{"formula": "tetragonal Bi2 Cl1 O4 Tb1", "sg": "P4/mmm", "xc": "r2SCAN", "298 K rms displacement ⟨u_c²⟩^(1/2) of chlorine atoms [angstrom]": 0.137, "√⟨u_⊥c²⟩ of Cl at 298 K [angstrom]": 0.130}
{"formula": "tetragonal Ag2 O4 Sr1", "sg": "I4_1/a", "xc": "r2SCAN", "298 K rms displacement ⟨u_c²⟩^(1/2) of silver atoms [angstrom]": 0.061, "√⟨u_⊥c²⟩ of Ag at 298 K [angstrom]": 0.075, "298 K rms displacement ⟨u_c²⟩^(1/2) of strontium atoms [angstrom]": 0.079, "√⟨u_⊥c²⟩ of Sr at 298 K [angstrom]": 0.085, "298 K rms displacement ⟨u_c²⟩^(1/2) of oxygen atoms [angstrom]": 0.076, "√⟨u_⊥c²⟩ of O at 298 K [angstrom]": 0.094}
{"formula": "monoclinic Al3 Ga2 O8", "sg": "C2/m", "xc": "r2SCAN", "√⟨u_a²⟩ of Ga at 298 K [angstrom]": 0.057, "rms displacement of Ga along the b axis at 298 K [angstrom]": 0.064, "298 K rms displacement ⟨u_c²⟩^(1/2) of gallium atoms [angstrom]": 0.067, "√⟨u_a²⟩ of Al at 298 K [angstrom]": 0.068, "rms displacement of Al along the b axis at 298 K [angstrom]": 0.060, "298 K rms displacement ⟨u_c²⟩^(1/2) of aluminum atoms [angstrom]": 0.059}
{"formula": "K2PbO3", "sg": "P63/mcm", "xc": "r2SCAN", "298 K rms displacement ⟨u_c²⟩^(1/2) of potassium atoms [angstrom]": 0.112, "√⟨u_⊥c²⟩ of K at 298 K [angstrom]": 0.110, "298 K rms displacement ⟨u_c²⟩^(1/2) of lead atoms [angstrom]": 0.087, "√⟨u_⊥c²⟩ of Pb at 298 K [angstrom]": 0.071, "298 K rms displacement ⟨u_c²⟩^(1/2) of oxygen atoms [angstrom]": 0.095, "√⟨u_⊥c²⟩ of O at 298 K [angstrom]": 0.094}
{"formula": "trigonal Al1 La1 O6 Te1", "sg": "P-31c", "xc": "r2SCAN", "298 K rms displacement ⟨u_c²⟩^(1/2) of lanthanum atoms [angstrom]": 0.064, "√⟨u_⊥c²⟩ of La at 298 K [angstrom]": 0.085, "298 K rms displacement ⟨u_c²⟩^(1/2) of aluminum atoms [angstrom]": 0.077, "√⟨u_⊥c²⟩ of Al at 298 K [angstrom]": 0.064, "298 K rms displacement ⟨u_c²⟩^(1/2) of tellurium atoms [angstrom]": 0.064, "√⟨u_⊥c²⟩ of Te at 298 K [angstrom]": 0.056}
{"formula": "BiNiO(AsO4)", "sg": "P-1", "xc": "r²SCAN+U", "√⟨u_a²⟩ of Bi at 298 K [angstrom]": 0.080, "rms displacement of Bi along the b axis at 298 K [angstrom]": 0.068, "298 K rms displacement ⟨u_c²⟩^(1/2) of bismuth atoms [angstrom]": 0.085, "√⟨u_a²⟩ of Ni at 298 K [angstrom]": 0.073, "rms displacement of Ni along the b axis at 298 K [angstrom]": 0.081, "298 K rms displacement ⟨u_c²⟩^(1/2) of nickel atoms [angstrom]": 0.078}
{"formula": "K2Al2Si3O10", "sg": "Fdd2", "xc": "r2SCAN", "√⟨u_a²⟩ of K at 298 K [angstrom]": 0.240, "rms displacement of K along the b axis at 298 K [angstrom]": 0.176, "298 K rms displacement ⟨u_c²⟩^(1/2) of potassium atoms [angstrom]": 0.186, "√⟨u_a²⟩ of Al at 298 K [angstrom]": 0.100, "rms displacement of Al along the b axis at 298 K [angstrom]": 0.090, "298 K rms displacement ⟨u_c²⟩^(1/2) of aluminum atoms [angstrom]": 0.087}
{"formula": "SrZnZr2N4", "sg": "Cmcm", "xc": "r2SCAN", "√⟨u_a²⟩ of Zr at 298 K [angstrom]": 0.072, "rms displacement of Zr along the b axis at 298 K [angstrom]": 0.076, "298 K rms displacement ⟨u_c²⟩^(1/2) of zirconium atoms [angstrom]": 0.066, "√⟨u_a²⟩ of N at 298 K [angstrom]": 0.071, "rms displacement of N along the b axis at 298 K [angstrom]": 0.073, "298 K rms displacement ⟨u_c²⟩^(1/2) of nitrogen atoms [angstrom]": 0.077}
{"formula": "Sr3Bi2Te2S4", "sg": "R-3m", "xc": "r²SCAN+rVV10", "298 K rms displacement ⟨u_c²⟩^(1/2) of strontium atoms [angstrom]": 0.100, "√⟨u_⊥c²⟩ of Sr at 298 K [angstrom]": 0.091, "298 K rms displacement ⟨u_c²⟩^(1/2) of bismuth atoms [angstrom]": 0.132, "√⟨u_⊥c²⟩ of Bi at 298 K [angstrom]": 0.111, "298 K rms displacement ⟨u_c²⟩^(1/2) of tellurium atoms [angstrom]": 0.116, "√⟨u_⊥c²⟩ of Te at 298 K [angstrom]": 0.105}
{"formula": "monoclinic Ba1 F7 Ta1", "sg": "P2_1/m", "xc": "r2SCAN", "√⟨u_a²⟩ of Ba at 298 K [angstrom]": 0.107, "rms displacement of Ba along the b axis at 298 K [angstrom]": 0.097, "298 K rms displacement ⟨u_c²⟩^(1/2) of barium atoms [angstrom]": 0.096, "√⟨u_a²⟩ of Ta at 298 K [angstrom]": 0.090, "rms displacement of Ta along the b axis at 298 K [angstrom]": 0.088, "298 K rms displacement ⟨u_c²⟩^(1/2) of tantalum atoms [angstrom]": 0.094}
{"formula": "stannite Cu2HgSnSe4", "sg": "I-42m", "xc": "r2SCAN", "298 K rms displacement ⟨u_c²⟩^(1/2) of selenium atoms [angstrom]": 0.112, "√⟨u_⊥c²⟩ of Se at 298 K [angstrom]": 0.112}
{"formula": "monoclinic B1 Na1 O3 Sr1", "sg": "P2_1/c", "xc": "r2SCAN", "√⟨u_a²⟩ of B at 298 K [angstrom]": 0.077, "rms displacement of B along the b axis at 298 K [angstrom]": 0.080, "298 K rms displacement ⟨u_c²⟩^(1/2) of boron atoms [angstrom]": 0.078, "√⟨u_a²⟩ of O at 298 K [angstrom]": 0.092, "rms displacement of O along the b axis at 298 K [angstrom]": 0.095, "298 K rms displacement ⟨u_c²⟩^(1/2) of oxygen atoms [angstrom]": 0.111}